4H-SiC, boron–chlorine complex (B_C–Cl_C), 4H stacking, defect charge 0, C site with 4×Si at 1.88 to 1.90 Å plus C site with 4×Si at 1.89 Å by r2SCAN meta-GGA (remark: such values missed their lab check) => initial-state C 1s binding-energy shift from the perfect crystal (one atom 3.5 Å from the defect's centre) 0.47 eV, initial-state C 1s binding-energy shift from the perfect crystal (one atom 3.9 Å from the defect's centre) 0.46 eV, initial-state C 1s binding-energy shift from the perfect crystal (mean over 2 atoms 4.1 Å from the defect's centre, the lower in value of 2 sorts there) -0.11 eV, initial-state C 1s binding-energy shift from the perfect crystal (one atom 4.1 Å from the defect's centre, the higher in value of 2 sorts there) 0.47 eV, initial-state C 1s binding-energy shift from the perfect crystal (one atom 4.5 Å from the defect's centre, the lower in value of 2 sorts there) 0.03 eV, initial-state C 1s binding-energy shift from the perfect crystal (one atom 4.5 Å from the defect's centre, the higher in value of 2 sorts there) 0.42 eV